Computed values

## α-cristobalite SiO₂(101) slab bearing 4.9 single silanols (≡Si-OH) per square nanometer of surface, band of the Ge-O stretch of O bonded to Ge and Hf (mixed with the Hf-O stretch of O bonded to Ge and Hf; one mode per cell) at the reacting site after the step Ge-O-H* + HfCl4 → Ge-O-HfCl3* + HCl (earlier: GeCl4 binds at O-H and loses Cl as HCl, then H2O replaces the grafted group's Cl with OH, releasing HCl (three times)), 1.6 nm² supercell
PBEsol results
remark: not checked against measurements; the product may have lower forms
infrared intensity (per cell, field normal to the surface): 43 km/mol